- low quartz (silica), sulfur atom occupying an oxygen lattice site adjacent to copper in an interstitial position, charge +1, atom: Cu with 3 O at 1.97 to 2.30 Å and 1 S at 2.13 Å, part of the defect: DFT (r2SCAN) ground-state q_Bader(Cu) 0.63 e
- clean (111) surface of copper, surface Cu atom (bonded to 9 Cu, and to Zn of the adsorbate; level with the adsorbate-free surface's top heavy atom; one of 3 alike) beside intact adsorbed ZnCl2, coverage 1.14 per nm²: r2SCAN on r2SCAN+rVV10 geometries (remark: at best metastable, as a reacted form is lower) Bader atomic charge q(Cu) in the electronic ground state -0.04 e, Bader charge of Cu with the core hole (hole charge included) 0.46 e
- single Cu atom on suspended monolayer h-BN with a B monovacancy, 2% biaxial tension applied, where it lands: r2SCAN+rVV10 electrons lost by Cu according to Bader charge analysis 1.04 e, Hirshfeld spin moment of Cu 0.83 Bohr magnetons, M_tot 2 Bohr magnetons, nearest-neighbour Cu–N distance 1.81 Å
- RuTi (space group Pm-3m), Cu migration by the vacancy mechanism, on Ru's site, paired with a vacancy of Ru: DFT (r2SCAN) q_Bader(Cu) at the transition state -0.91 e, m_Cu at the TS 0.0 Bohr magnetons, relaxation volume at the saddle point 1.1 Å^3, closest Cu-Ti contact in the saddle-point configuration 2.60 Å, closest Cu-Ru contact in the saddle-point configuration 2.94 Å